RPBE//rev-vdW-DF2 run on the reaction Zn(C2H5)(acac)* → Zn(C2H5)* + acac* on Rh(111), acac: acetylacetonate finished: saddle-point energy with respect to the gaseous reactant = 0.17 eV
RPBE//rev-vdW-DF2 run on reaction Mo((CH3)3CN)2(N(CH3)2)2* → Mo((CH3)3CN)(N(CH3)2)2* + (CH3)3CN* on Mo(110) precovered with 4.6 O per nm², simulation cell of 1.75 nm² in the surface plane finished: saddle-point energy with respect to the gaseous reactant = 0.70 eV, coverage-induced shift of the transition-state energy from its clean-surface value, both relative to the gas phase = 0.92 eV
optB88-vdW//rev-vdW-DF2 run on CH₃CH(CH₃)OH(ad) → CH₃CH(CH₂)OH(ad) + H(ad) on EtCp/Ru(0001) (EtCp precoverage 1.9 × 10¹⁴ cm⁻²), simulation cell of 1.59 nm² in the surface plane (remark: the same calculation in rev-vdW-DF2 missed its lab check on clean surfaces' barriers; any barrier to entering the layer is left out) finished: saddle-point energy with respect to the gaseous reactant = 0.12 eV